Computed values

## Mg₃ZnS₄ (magnesium zinc sulfide) (space group No. 31), phosphorus-on-sulfur substitution
r²SCAN, against HSE06's band edges results
peak position of the acceptor luminescence band: 1.93 eV
classical capture barrier: 1.67 eV

## AgLiSiS₃ (space group No. 14), phosphorus-on-sulfur substitution
the study of a defect (r²SCAN+rVV10, against HSE06's band edges, with one trapped carrier's self-interaction removed) results
peak position of the acceptor luminescence band: 2.10 eV
formation energy of the defect with the Fermi level at mid-gap, under growth conditions that favour it: 1.03 eV

## GaCuCOCl₄ (space group No. 2), sulfur-on-chlorine substitution
the study of a defect (r²SCAN+rVV10, against HSE06's band edges, with one trapped carrier's self-interaction removed) results
peak position of the acceptor luminescence band: 2.18 eV
formation energy of the defect with the Fermi level at mid-gap, under growth conditions that favour it: 1.05 eV

## GaCuAgBS₄ (space group No. 7), phosphorus-on-sulfur substitution
the study of a defect (r²SCAN+rVV10, against HSE06's band edges) results
peak position of the acceptor luminescence band: 1.77 eV
formation energy of the defect with the Fermi level at mid-gap, under growth conditions that favour it: 1.00 eV